compound & space group & functional & volume [Å³/atom] \\
\hline
Cd3HgZn2Se6 & Cm & HSE06 hybrid DFT & 27.1 \\